We ran DFT-r2SCAN on Ge incorporated on the Al sublattice (GeAl) in α-alumina (net spin 0 μB at charge -1 and 1 μB at charge -2) (remark: one charge is never the lowest (negative U); such values missed their lab check) and found that its E_rel (q = -1, from the q = -2 geometry) is 1.78 eV, its Huang–Rhys factor in charge state -1, starting from the geometry of charge state -2 is 54, its ħω_eff, charge state q = -1, along the -1/-2 configuration coordinate is 28 meV, its ħω_eff, charge state q = -2, along the -1/-2 configuration coordinate is 25 meV and its PL band width W(0 K) for hole capture by the -2 state is 0.61 eV.

When interstitial H near the interface of SiO2 on the polar faces of Al0.25Ga0.75N (4.8 Å into the Al0.25Ga0.75N from interface 2, the N face, (000-1), of Al0.25Ga0.75N against SiO2, bonded to 1 N at charge +1, bonded to 3 Al at charge -1) is calculated with DFT-HSE06 (remark: one site in one model; this method missed its lab check), the spacing of the (q/q−1) and (q+1/q) charge transition levels, U_eff = ε(q/q−1) − ε(q+1/q), at q = 0 is -2.08 eV.

We ran RPBE ΔSCF on r2SCAN+rVV10 geometries on a Cl atom (in C2H6ClSi; bonded to Si, and to Ti of the surface) of reacted SiMe2Cl2 (split into C2H6ClSi (on Si and Ti) and Cl (on Ti)) on pristine (001) facet of C54-type TiSi2 (coverage 0.64 per nm²) (remark: not checked against measurements; the thin slab distorts; the surface is metastable, as it has a lower form; other products may be lower) and found that its core-level Cl 2p3/2 binding-energy shift (relative to Cl bonded to Si in gaseous SiMe2Cl2, after adding the adsorbate-free surface's work function) is -2.07 eV.

We ran r2SCAN+rVV10 on the reaction InMe2* → InMe* + Me* (further dissociation; following InMe3 → InMe2* + Me*; the grafted In is bonded to two O of the surface) on m-HfO2(-111) surface, adsorbate-free (1.31 nm² cell) (remark: so low a frequency is only rough) and found that its imaginary wavenumber of the transition state (lower limit) is 114 cm^-1.

When the band of the Ga-O stretch of OH bonded to Ga (2 modes per cell) at the reacting site after the step O-GaMe2* + H2O → O-GaMe(OH)* + CH4 (earlier: GaMe3 binds at O-H and loses Me as CH4) on amorphous InGaZnO4 with 6.9 OH per nm² (1.2 nm² cell) is calculated with DFT-PBEsol (remark: not checked against measurements; one small patch, and a learned potential made the glass; the product may have lower forms; rough, from few k-points), the IR intensity per cell summed over both in-plane directions is 330 km/mol.

When La,Nb-codoped polar orthorhombic HfO2 (Pca2₁) with 6.25% La and 6.25% Nb on the cation sites ((001) film at -2% biaxial strain, one quasi-random Hf28La2Nb2O64 cell, uniform polarization reversal with oxygen crossing the cation planes, through Pbcm) is calculated with DFT-r2SCAN (remark: not checked against measurements), the transition-state energy for polarization switching, relative to the initial polar state is 140.1 meV per formula unit, the reaction energy of polarization switching, E_final − E_initial, without dopant rearrangement is 1.9 meV per formula unit and the spontaneous polarization Ps (half the switched charge along c) is 68.3 μC/cm2.

When the band of the antisymmetric C-H stretch of CH3 bonded to Mo and Si (2 modes per cell) at the reacting site after the step SiHMe3 → SiMe3* + H* on Mo(110) with no preadsorbed species (1.1 nm² cell) is calculated with r2SCAN+rVV10 (remark: the product may have lower forms), the mean internuclear distance r of the bonds taking part in the stretch is 1.094 Å and the longitudinal Cartesian force constant between the bonded atoms is 30.2 eV/Å².

We ran rev-vdW-DF2 on CH3CH2I on CH2CHCH2/Ir(111) at a precoverage of 2.9 CH2CHCH2/nm² (1.03 nm² cell) (remark: this method missed its lab check on clean surfaces) and found that its adsorption energy (negative values indicate binding) is -0.82 eV and its E_ads − E_ads(clean surface), positive if weaker is 0.35 eV.

We ran HISS on As incorporated on the O sublattice (AsO) in wurtzite zinc oxide [P6_3mc] (net spin 1 μB at charge +2 and 2 μB at charge +1, in a metastable form at charge +2) (remark: one charge is never the lowest (negative U); a lower electronic state was found; such values missed their lab check) and found that its E_rel (q = +2, from the q = +1 geometry) is 0.65 eV, its Huang–Rhys factor in charge state +2, starting from the geometry of charge state +1 is 25, its ħω_eff, charge state q = +2, along the +2/+1 configuration coordinate is 20 meV, its E_rel (q = +1, from the q = +2 geometry) is 0.77 eV, its Huang–Rhys factor in charge state +1, starting from the geometry of charge state +2 is 27 and its ħω_eff, charge state q = +1, along the +2/+1 configuration coordinate is 24 meV.

When the vacancy–H complex (Vac_Si–H_i) in zircon-type ZrSiO4 (charge -3, atom: Zr with 8 O at 1.92 to 2.38 Å, 3.5 Å from the defect) is calculated with r2SCAN ΔSCF (remark: such values missed their lab check, which had only other elements), the Zr 3d core-level shift (CLS) referenced to the ideal bulk crystal is -1.53 eV, the initial-state Zr 3d binding-energy shift with respect to the pristine crystal is -1.54 eV and the final-state relaxation contribution to the Zr 3d BE shift from the perfect-lattice value is 0.01 eV.

When layered hexagonal (held flat) Al0.67Sc0.33N with Hf on 8.33% of the cation sites and C on 8.33% of the anion sites (stress-free, one quasi-random Al28Sc16Hf4C4N44 cell) is calculated with DFT-PBEsol (remark: not checked against measurements), the energy above the wurtzite phase is 40.1 meV per formula unit.

We ran PBEsol (partly with r2SCAN force constants) + T-matrix on F in an interstitial position (F_i) in rock-salt magnesium oxide (charge -1) (remark: not checked against measurements; the defect's scattering is probably a little low; a charged defect's resonance can depend on the cell's size) and found that its ν_res, lowest resonant scattering frequency of phonons, sharp or broad, from phase shifts is 2.5 THz.

When P on Si's site next to P on Si's site in Si2N2O [Cmc21] (charge +1, spin 1/2, about C1 symmetry, nucleus: O with 1 P at 1.50 Å, 2.22 Å from the atom with the most spin) is calculated with DFT-HSE06 (remark: this charge is never the stable one), the net p-electron spin within the atom's projector augmented-wave sphere is 0.121 electrons.

When the reaction Ru(chd)* → Ru(cyclo[CH2CHCHCHCHCH])* + H* on Ru(10-15) precovered with 13.3 O per nm² (1.35 nm² cell, chd: 1,3-cyclohexadiene) is calculated with RPBE//rev-vdW-DF2 (remark: the layer rearranges into a higher form than its reference, and a lower one may exist; the barrier may be too high, as the path starts above the reactants' lowest state; the search may have missed a lower arrangement of the layer; the barrier may be too low, as DFT didn't follow the whole path; the top lies below the separated reactants or products), the activation energy from the adsorbed reactant is 0.90 eV and the reverse Ea relative to isolated adsorbed products is -0.07 eV.

When the reaction CH3* + H* → CH4(g) (recombinative desorption) at two top atoms that face each other across a trough (Si-CH3 and Ge-H) on otherwise H-terminated Si(110) (1.25 nm² cell) is calculated with r2SCAN+rVV10, the saddle-point distance R(C···H) of the bond formed in the reaction is 1.29 Å, the TS bond length of the scissile Si-C bond is 2.28 Å, the TS bond length of the scissile Ge-H bond is 1.97 Å and the imaginary wavenumber of the transition state (lower limit) is 846 cm^-1.

We ran DFT-r2SCAN on C on Ge's site next to S on Ge's site in diamond-cubic Ge [Fd-3m] (at the measured lattice, charge 0, C3v symmetry, atom: the defect's C, with 3 Ge as neighbours) and found that its maximum eigenvalue of the atom's 3×3 on-site Hessian block (all other atoms frozen) is 19.0 eV/Å², its self-force constant along the middle principal axis with the rest of the lattice frozen is 19.0 eV/Å² and its lowest eigenvalue of the single-atom Hessian (all other atoms frozen) is 2.81 eV/Å².